* an As dangling bond (backed by one Al, one Ga and one In) with added OH near the interface of Al2O3 on As-terminated In0.5Ga0.5As(001), 0.8 Å into the In0.5Ga0.5As from interface 2, the lower As-terminated (001) face of In0.5Ga0.5As against Al2O3: HSE06 (remark: one site in one model; the site was built around H, so may be tight; a lower structure may be missing; the passivant doesn't stay bonded at the defect; the defect moves or rebonds away from this site; not checked against measurements) BE relative to a free OH radical (positive = bound), charge state -1 initial and final 3.43 eV, binding energy (positive if bound) relative to a free OH radical (Fermi level at the CBM of In0.5Ga0.5As) 3.53 eV